DFT results

We ran LDA on RbK2Cu3P2 in R-3m (+2.25% uniaxial strain along [11-20]) (remark: doubtful) and found that its electron effective mass is 0.42 m_0.